First-principles data

With PBE+D3, we obtain for the (0001) facet of lonsdaleite (carbon) (6.2 Å thick hydrogen-passivated film) (remark: doubtful) a theoretical band gap of 4.18 eV. Measurements on bulk C (adamantine) find a band gap of 5.6 eV (300 K).
With DFT (PBE), we obtain for the (11-20) facet of Br2 K1 Tl1 [P-3m1] (9.0 Å thick film) a theoretical band gap of 3.17 eV.
Calculations on Ag1 Li2 Sb1 [Cmcm] with SCAN yield a theoretical band gap of 0.35 eV.
Calculations on C1 Ge2 Si2 Sn1 [P3m1] with HSE06 hybrid DFT yield a theoretical band gap of 0.16 eV.
With PBE+D3(BJ), we obtain for the (010) facet of Ge1 Pb3 Sn2 [Imm2] (20.9 Å thick film) a theoretical band gap of 0.00 eV.
With DFT (PBE), we obtain for the (11-20) facet of As1 Ga1 In1 N1 [R3m] (7.6 Å thick film) a theoretical band gap of 0.51 eV.
Calculations on the (100) facet of Al1 Cu3 In2 O6 [C2/m] (21.1 Å thick film) with SCAN yield a theoretical band gap of 0.44 eV.
Calculations on the (001) surface of ZnP2O6 [C2/c] (7.1 Å film) with PBE0@PBE yield a theoretical band gap of 4.63 eV.